Calculated properties

DFT (r2SCAN) predicts that HfTi3O8 [P-1] has an rms displacement of O along one axis at 0 K of 5.3 pm, an rms displacement of O along one axis at room temperature of 7.4 pm, an rms displacement of Ti along one axis at 0 K of 3.8 pm, an rms displacement of Ti along one axis at room temperature of 6.2 pm, an rms displacement of Hf along one axis at 0 K of 2.7 pm and an rms displacement of Hf along one axis at room temperature of 5.4 pm.

DFT (r2SCAN) gives corundum-type Ga2O3 an rms displacement of O along one axis at 0 K of 5.0 pm, an rms displacement of O along one axis at room temperature of 6.4 pm, an rms displacement of Ga along one axis at 0 K of 3.5 pm and an rms displacement of Ga along one axis at room temperature of 5.9 pm.

DFT (r2SCAN) predicts that Li6WN4 [P4_2/nmc] has an rms displacement of Li along one axis at 0 K of 7.8 pm, an rms displacement of Li along one axis at room temperature of 9.7 pm, an rms displacement of N along one axis at 0 K of 5.4 pm, an rms displacement of N along one axis at room temperature of 7.2 pm, an rms displacement of W along one axis at 0 K of 2.6 pm and an rms displacement of W along one axis at room temperature of 5.2 pm.

DFT (r2SCAN) gives RbAuTe [Pmma] an rms displacement of Rb along one axis at 0 K of 5.7 pm, an rms displacement of Rb along one axis at room temperature of 17.0 pm, an rms displacement of Te along one axis at 0 K of 4.5 pm, an rms displacement of Te along one axis at room temperature of 14.6 pm, an rms displacement of Au along one axis at 0 K of 4.2 pm and an rms displacement of Au along one axis at room temperature of 14.8 pm.

DFT (r2SCAN) gives CaMg5S6 [C2/m] an rms displacement of Mg along one axis at 0 K of 6.0 pm, an rms displacement of Mg along one axis at room temperature of 9.9 pm, an rms displacement of S along one axis at 0 K of 5.1 pm, an rms displacement of S along one axis at room temperature of 8.3 pm, an rms displacement of Ca along one axis at 0 K of 4.9 pm and an rms displacement of Ca along one axis at room temperature of 8.5 pm.

DFT (r2SCAN) gives antifluorite Mg2Ge [Fm-3m] an rms displacement of Mg along one axis at 0 K of 6.0 pm, an rms displacement of Mg along one axis at room temperature of 10.0 pm, an rms displacement of Ge along one axis at 0 K of 4.2 pm and an rms displacement of Ge along one axis at room temperature of 8.3 pm.

DFT (r2SCAN) predicts that AgInP2Se6 [P-31c] has an rms displacement of In along one axis at 0 K of 4.5 pm and an rms displacement of In along one axis at room temperature of 13.3 pm.

DFT (r2SCAN) predicts that PtS [P4_2/m] has an rms displacement of S along one axis at 0 K of 4.1 pm, an rms displacement of S along one axis at room temperature of 6.5 pm, an rms displacement of Pt along one axis at 0 K of 2.8 pm and an rms displacement of Pt along one axis at room temperature of 6.4 pm.

DFT (r2SCAN) predicts that Ag2BeGeS4 [I-4] has an rms displacement of Be along one axis at 0 K of 7.1 pm, an rms displacement of Be along one axis at room temperature of 10.9 pm, an rms displacement of S along one axis at 0 K of 5.2 pm, an rms displacement of S along one axis at room temperature of 10.7 pm, an rms displacement of Ge along one axis at 0 K of 4.1 pm and an rms displacement of Ge along one axis at room temperature of 9.2 pm.

DFT (r2SCAN) predicts that BaSiO3 [P212121] has an rms displacement of O along one axis at 0 K of 6.4 pm, an rms displacement of O along one axis at room temperature of 12.2 pm, an rms displacement of Si along one axis at 0 K of 4.4 pm, an rms displacement of Si along one axis at room temperature of 8.3 pm, an rms displacement of Ba along one axis at 0 K of 4.0 pm and an rms displacement of Ba along one axis at room temperature of 10.3 pm.

DFT (r2SCAN) predicts that AgScSe2 [P2_12_12_1] has an rms displacement of Sc along one axis at 0 K of 5.0 pm, an rms displacement of Sc along one axis at room temperature of 10.6 pm, an rms displacement of Se along one axis at 0 K of 4.4 pm, an rms displacement of Se along one axis at room temperature of 10.5 pm, an rms displacement of Ag along one axis at 0 K of 5.7 pm and an rms displacement of Ag along one axis at room temperature of 19.0 pm.

DFT (r2SCAN) gives scheelite-type SrMoO4 [I4_1/a] an rms displacement of O along one axis at 0 K of 6.2 pm, an rms displacement of O along one axis at room temperature of 10.4 pm, an rms displacement of Sr along one axis at 0 K of 4.0 pm, an rms displacement of Sr along one axis at room temperature of 8.5 pm, an rms displacement of Mo along one axis at 0 K of 3.6 pm and an rms displacement of Mo along one axis at room temperature of 7.9 pm.

DFT (r2SCAN) gives MgHgS2 [P3m1] an rms displacement of Mg along one axis at 0 K of 6.1 pm, an rms displacement of Mg along one axis at room temperature of 12.8 pm, an rms displacement of S along one axis at 0 K of 5.5 pm, an rms displacement of S along one axis at room temperature of 13.1 pm, an rms displacement of Hg along one axis at 0 K of 4.8 pm and an rms displacement of Hg along one axis at room temperature of 18.4 pm.

DFT (r2SCAN) predicts that CdZn4Se4S [Imm2] has an rms displacement of S along one axis at 0 K of 5.1 pm, an rms displacement of S along one axis at room temperature of 10.6 pm, an rms displacement of Zn along one axis at 0 K of 4.9 pm, an rms displacement of Zn along one axis at room temperature of 11.6 pm, an rms displacement of Se along one axis at 0 K of 4.2 pm and an rms displacement of Se along one axis at room temperature of 10.1 pm.

DFT (r2SCAN) gives luzonite-type Ga3AlAs4 an rms displacement of Al along one axis at 0 K of 5.1 pm, an rms displacement of Al along one axis at room temperature of 8.9 pm, an rms displacement of Ga along one axis at 0 K of 4.2 pm, an rms displacement of Ga along one axis at room temperature of 8.9 pm, an rms displacement of As along one axis at 0 K of 4.0 pm and an rms displacement of As along one axis at room temperature of 8.2 pm.

DFT (r2SCAN) gives Hf3ZrO8 [I-42m] an rms displacement of O along one axis at 0 K of 5.5 pm, an rms displacement of O along one axis at room temperature of 8.5 pm, an rms displacement of Zr along one axis at 0 K of 3.3 pm, an rms displacement of Zr along one axis at room temperature of 6.7 pm, an rms displacement of Hf along one axis at 0 K of 2.9 pm and an rms displacement of Hf along one axis at room temperature of 6.8 pm.

DFT (r2SCAN) predicts that RhSbSe [P2_13] has an rms displacement of Se along one axis at 0 K of 3.6 pm, an rms displacement of Se along one axis at room temperature of 6.5 pm, an rms displacement of Rh along one axis at 0 K of 3.2 pm, an rms displacement of Rh along one axis at room temperature of 5.9 pm, an rms displacement of Sb along one axis at 0 K of 3.2 pm and an rms displacement of Sb along one axis at room temperature of 6.3 pm.

DFT (r2SCAN) gives InAl3P4 [P-43m] an rms displacement of Al along one axis at 0 K of 5.1 pm, an rms displacement of Al along one axis at room temperature of 8.5 pm, an rms displacement of P along one axis at 0 K of 4.8 pm, an rms displacement of P along one axis at room temperature of 8.2 pm, an rms displacement of In along one axis at 0 K of 3.9 pm and an rms displacement of In along one axis at room temperature of 8.9 pm.

DFT (r2SCAN) predicts that ScAl7N8 [Cm] has an rms displacement of N along one axis at 0 K of 4.9 pm, an rms displacement of N along one axis at room temperature of 6.0 pm, an rms displacement of Al along one axis at 0 K of 4.2 pm, an rms displacement of Al along one axis at room temperature of 5.7 pm, an rms displacement of Sc along one axis at 0 K of 3.8 pm and an rms displacement of Sc along one axis at room temperature of 5.8 pm.

DFT (r2SCAN) predicts that YBi(PO4)2 [I-4m2] has an rms displacement of Bi along one axis at 0 K of 3.0 pm and an rms displacement of Bi along one axis at room temperature of 7.0 pm.

DFT (r2SCAN) gives Al4SbAs3 [P-43m] an rms displacement of Al along one axis at 0 K of 5.2 pm, an rms displacement of Al along one axis at room temperature of 9.3 pm, an rms displacement of As along one axis at 0 K of 4.1 pm, an rms displacement of As along one axis at room temperature of 8.7 pm, an rms displacement of Sb along one axis at 0 K of 3.8 pm and an rms displacement of Sb along one axis at room temperature of 8.8 pm.

DFT (r2SCAN) predicts that Mg2CdTe3 [Cc] has an rms displacement of Mg along one axis at 0 K of 6.3 pm, an rms displacement of Mg along one axis at room temperature of 14.1 pm, an rms displacement of Cd along one axis at 0 K of 4.8 pm, an rms displacement of Cd along one axis at room temperature of 15.0 pm, an rms displacement of Te along one axis at 0 K of 4.4 pm and an rms displacement of Te along one axis at room temperature of 12.9 pm.

DFT (r2SCAN) gives Hf7TiO16 [P1] an rms displacement of O along one axis at 0 K of 5.2 pm, an rms displacement of O along one axis at room temperature of 7.0 pm, an rms displacement of Ti along one axis at 0 K of 4.0 pm, an rms displacement of Ti along one axis at room temperature of 6.7 pm, an rms displacement of Hf along one axis at 0 K of 2.7 pm and an rms displacement of Hf along one axis at room temperature of 5.4 pm.

DFT (r2SCAN) gives MgInAlF6 [P312] an rms displacement of In along one axis at 0 K of 5.6 pm and an rms displacement of In along one axis at room temperature of 17.8 pm.

DFT (r2SCAN) predicts that AuInSe2 [P-42_1m] has an rms displacement of Se along one axis at 0 K of 4.6 pm, an rms displacement of Se along one axis at room temperature of 13.7 pm, an rms displacement of In along one axis at 0 K of 4.5 pm, an rms displacement of In along one axis at room temperature of 14.3 pm, an rms displacement of Au along one axis at 0 K of 4.3 pm and an rms displacement of Au along one axis at room temperature of 15.0 pm.

DFT (r2SCAN) gives anti-ReO3 Cu3N an rms displacement of N along one axis at 0 K of 5.1 pm, an rms displacement of N along one axis at room temperature of 8.1 pm, an rms displacement of Cu along one axis at 0 K of 4.8 pm and an rms displacement of Cu along one axis at room temperature of 10.7 pm.

DFT (r2SCAN) predicts that CuInGa4Se8 [P-42m] has an rms displacement of In along one axis at 0 K of 4.1 pm and an rms displacement of In along one axis at room temperature of 10.6 pm.

DFT (r2SCAN) predicts that NaYP2S6 [P-1] has an rms displacement of Na along one axis at 0 K of 8.9 pm, an rms displacement of Na along one axis at room temperature of 20.9 pm, an rms displacement of P along one axis at 0 K of 4.8 pm, an rms displacement of P along one axis at room temperature of 10.2 pm, an rms displacement of S along one axis at 0 K of 5.7 pm and an rms displacement of S along one axis at room temperature of 12.1 pm.

DFT (r2SCAN) predicts that Ba2Zn2AsPO [Cm] has an rms displacement of O along one axis at 0 K of 6.6 pm, an rms displacement of O along one axis at room temperature of 10.5 pm, an rms displacement of P along one axis at 0 K of 5.2 pm, an rms displacement of P along one axis at room temperature of 9.1 pm, an rms displacement of Zn along one axis at 0 K of 4.6 pm and an rms displacement of Zn along one axis at room temperature of 9.9 pm.

DFT (r2SCAN) predicts that BaYCuTe3 [Cmcm] has an rms displacement of Cu along one axis at 0 K of 5.6 pm, an rms displacement of Cu along one axis at room temperature of 14.1 pm, an rms displacement of Y along one axis at 0 K of 4.3 pm, an rms displacement of Y along one axis at room temperature of 10.5 pm, an rms displacement of Te along one axis at 0 K of 4.0 pm and an rms displacement of Te along one axis at room temperature of 10.4 pm.

DFT (r2SCAN) gives B20 RuSi an rms displacement of Si along one axis at 0 K of 4.5 pm, an rms displacement of Si along one axis at room temperature of 6.5 pm, an rms displacement of Ru along one axis at 0 K of 3.0 pm and an rms displacement of Ru along one axis at room temperature of 5.2 pm.

DFT (r2SCAN) gives ZnAl2GeN4 [I-42m] an rms displacement of Ge along one axis at 0 K of 3.2 pm and an rms displacement of Ge along one axis at room temperature of 5.2 pm.